DFT results

| formula | system | method | remark | log10 of the rate constant of the reaction from the adsorbed state in s⁻¹ (250 °C) |
|---|---|---|---|---|
| SiOCH model surface of methylated a-SiO₂ (2.8 Si-CH₃/nm², 1.4 OH/nm²) | reaction O-[C3H9Si]* + Mn(iPr-amd)2 → O-Mn(iPr-amd)* + [C3H9Si]iPr-amd (Mn(iPr-amd)2 = bis(N,N'-diisopropylacetamidinato)manganese) at a full inhibitor layer of (dimethylamino)trimethylsilane (bound by SiMe3(NMe2) + H* → SiC3H9* + C2H7N; 0.7 per nm²), 1.45 nm² supercell, gas pressure 10 Pa | transition-state theory on rev-vdW-DF2//r2SCAN+rVV10 | not checked against measurements; one patch of a glass that a learned potential made; the slab may have a lower form; with estimated vibrations | -12.4 |
| noncrystalline HfO₂ having OH at an areal density of 6.7 per nm², plus the surface species produced by Ru(dmbd)(CO)₃ → Ru(dmbd)(CO)₂* + CO | reaction Ru(dmbd)(CO)2* + H2 → Ru(dmbd)(CO)(H2)* + CO, 1.19 nm² supercell, gas pressure 10 Pa | transition-state theory on optB88-vdW//r2SCAN+rVV10 | not checked against measurements; one patch of a glass that a learned potential made; the ligand could probably leave far faster unaided; the precursor's own reaction is doubtful; with estimated vibrations | -3.9 |
| bare W(110) | reaction [C4H9S]* + AlEt3 → Et* + [C4H9S]AlEt2 (AlEt3 = triethylaluminium) at a full inhibitor layer of butanethiol (bound by BuSH → C4H9S* + ½ H2; 6.1 per nm²), less one molecule per cell,, 1.48 nm² cell, gas at 10 Pa | transition-state theory on rev-vdW-DF2//r2SCAN+rVV10 | not checked against measurements; from a constrained structure, not a true saddle; its electronic state is in doubt; the reference layer relaxed to a lower form; with estimated vibrations | -1.8 |
| bare Cu(111) | reaction [C4H7O2]* + HfCp(NMe2)3 → NMe2* + [C4H7O2]Hf(C5H5)(NMe2)2* (HfCp(NMe2)3 = (cyclopentadienyl)tris(dimethylamido)hafnium) at a full inhibitor layer of butanoic acid (bound by nPrCOOH → C4H7O2* + ½ H2; 6.1 per nm²), 1.48 nm² cell, gas at 10 Pa | transition-state theory on optB88-vdW//r2SCAN+rVV10 | not checked against measurements; a surface atom is drawn up, over an unknown barrier; from a constrained structure, not a true saddle; with estimated vibrations | -41.1 |
| bare Ru(0001) | reaction [C6H4FN]H* + Ru(EtCp)2 → [C6H4FN]Ru(EtCp)* + EtCpH (Ru(EtCp)2 = bis(ethylcyclopentadienyl)ruthenium) at a full inhibitor layer of FC6H4NH2 (bound by FC6H4NH2 → C6H5NF* + ½ H2; 2.5 per nm²), 1.57 nm² cell, gas at 10 Pa | transition-state theory on optB88-vdW//r2SCAN+rVV10 | not checked against measurements; with estimated vibrations | -8.3 |